Computed values

| crystal | theory | remark | static dielectric constant ε0 |
|---|---|---|---|
| a-Se-Te-As (28 at.% Te and 7 at.% As, balance Se) | r²SCAN+rVV10 | a learned potential made the glass | 22.9 |